Computed values

Calculations on Zr2Ga3 in Fdd2, no. 43 with r²SCAN yield a ρλ figure of merit along the worst transport axis of 27.7 ×10⁻¹⁶ Ω m².